According to HSE06 (partly with r2SCAN force constants) + T-matrix, a Ni_{i} center in cubic InP (#216) (q = +1, 1 unpaired spin) (remark: not checked against measurements; the defect's scattering is probably a little low; a charged defect's resonance can depend on the cell's size; leaves out scattering by the defect's spin or reorientation; from a small supercell, whose images affect the defect strongly) has a lowest resonant phonon-scattering frequency (sharp or broad, from the scattering phase shifts) of 1.5 THz.
According to PBEsol (partly with r2SCAN force constants) + T-matrix, a Pt_{Zn} center in rhombohedral GaInZnO4 (#160) (ordered structure, charge state +2, 2 unpaired electrons) (remark: not checked against measurements; the defect's scattering is probably a little low; a charged defect's resonance can depend on the cell's size; leaves out scattering by the defect's spin or reorientation; the real, disordered material conducts heat much less well) has a lowest resonant phonon-scattering frequency (sharp or broad, from the scattering phase shifts) of 1.3 THz.
According to HSE06 (partly with r2SCAN force constants) + T-matrix, a N_{i} center in 3C-SiC (#216) (net charge: +1, number of unpaired electrons: 2) (remark: not checked against measurements; the defect's scattering is probably a little low; a charged defect's resonance can depend on the cell's size; leaves out scattering by the defect's spin or reorientation; from a small supercell, whose images affect the defect strongly) has a lowest resonant phonon-scattering frequency (sharp or broad, from the scattering phase shifts) of 6.2 THz.
According to r2SCAN + T-matrix, a H_{Si} center in diamond cubic Si (#227) (relaxed off-site H, interstitial–vacancy-like configuration, defect charge +1) (remark: not checked against measurements; rough, as an atom is too loosely held to be harmonic) has a lowest resonant phonon-scattering frequency (sharp or broad, from the scattering phase shifts) of 2.0 THz.
According to HSE06 (partly with r2SCAN force constants) + T-matrix, a vacancy on O's site in MgO (Fm-3m) (charge +2) (remark: not checked against measurements; the defect's scattering is probably a little low; a charged defect's resonance can depend on the cell's size; a lower structure may have been missed; this charge state may not be the stable one) has a lowest resonant phonon-scattering frequency (sharp or broad, from the scattering phase shifts) of 9.8 THz.
At the r2SCAN + T-matrix level, a Mo_{Ga} center in wurtzite GaN (#186) (defect charge of +3) (remark: not checked against measurements; the defect's scattering is probably a little low; a charged defect's resonance can depend on the cell's size) shows a lowest resonant phonon-scattering frequency (sharp or broad, from the scattering phase shifts) of 6.9 THz.
At the PBEsol (partly with r2SCAN force constants) + T-matrix level, interstitial Fe in β-Ga2O3 (C2/m) (charge +1, 3 unpaired electrons) (remark: not checked against measurements; the defect's scattering is probably a little low; a charged defect's resonance can depend on the cell's size; leaves out scattering by the defect's spin or reorientation; rough, as an atom is too loosely held to be harmonic) shows a lowest resonant phonon-scattering frequency (sharp or broad, from the scattering phase shifts) of 1.1 THz.
According to r2SCAN + T-matrix, Ru on Al's site in wurtzite AlN (P63mc) (charge +1) (remark: not checked against measurements; the defect's scattering is probably a little low; a charged defect's resonance can depend on the cell's size) has a lowest resonant phonon-scattering frequency (sharp or broad, from the scattering phase shifts) of 2.8 THz.
According to PBEsol (partly with r2SCAN force constants) + T-matrix, a Cu_{i} center in wurtzite ZnO (defect charge of +1) (remark: not checked against measurements; the defect's scattering is probably a little low; a charged defect's resonance can depend on the cell's size) has a lowest resonant phonon-scattering frequency (sharp or broad, from the scattering phase shifts) of 1.6 THz.
At the HSE06 (partly with r2SCAN force constants) + T-matrix level, an O_{i} center in cubic GaAs (defect charge of -2) (remark: not checked against measurements; the defect's scattering is probably a little low; a charged defect's resonance can depend on the cell's size) shows a lowest resonant phonon-scattering frequency (sharp or broad, from the scattering phase shifts) of 2.6 THz.